Computed values

We ran r2SCAN on LaBi2O4Br [P4/mmm] (under uniaxial strain of +1.6% in the [100] direction) and found that its strain energy is 1.730 meV atom⁻¹ and its uniaxial stress (tension positive) is 1.877 GPa.
When CoNi2 [I4/mmm] ((001) biaxial strain, ε = +1%) is calculated with EAM (force field), the strain energy is 1.498 meV atom⁻¹ and the average of the two in-plane principal stresses (tension taken as positive) is 2.011 GPa.